Calculated properties

With r2SCAN+rVV10, we obtain for the band of the O-H stretch of hydrogen-bonded OH bonded to Si (the higher in wavenumber of 2 such; one mode per cell) at the reacting site after the step O-HfCl3* + HCOOH → O-HfCl2(O2CH)* + HCl (earlier: HfCl4 binds at O-H and loses Cl as HCl) on alpha-cristobalite SiO$_2$ (101) surface carrying 4.9 × 10¹⁴ single silanols/cm² (1.6 nm² cell) (remark: the product may have lower forms) a mean length of the stretching bonds of 0.967 Å, a Cartesian force constant between the bond's two atoms (along the bond) of 46.7 eV/Å² and a hydrogen-bond length from H to Cl of 2.30 Å.